## cubic yttrium(III) oxide, F on the O site (F_O), total spin moment of 1 μB in the 0 charge state and 0 μB in the -1 charge state, with a metastable structure in the 0 charge state
HISS results
remark: it has rearranged away from the named sites; the host also self-traps holes; such values missed their lab check
0 K emission peak width (FWHM) for capture of a VBM hole by the -1 charge state: 0.49 eV

## m-hafnium dioxide, complex formed by a Hf vacancy defect and H at an interstitial site (Vac_Hf–Hᵢ), spin magnetic moments of 1 and 0 μB in charge states 0 and -1, respectively
DD-r2SCAN results
remark: such values missed their lab check
emission linewidth at 0 K for electron capture by the 0 charge state: 0.59 eV